surface of dried amorphous SiO2, with exposed Si atoms under strain and 1.4 free OH per square nanometre, N atom (bonded to 3 Si, and to Si of the surface) of intact adsorbed trisilylamine, coverage 0.69 × 10¹⁴ cm⁻² by HSE06 ΔSCF on r²SCAN+rVV10 geometries (remark: its lab check passed, but had no case like this; one small patch, and a learned potential made the glass; the surface is metastable, as it has a lower form; at best metastable, as a reacted form is lower) → N 1s binding energy (referenced to the vacuum level of the adsorbate-free surface, calibrated to one measured line) 405.42 eV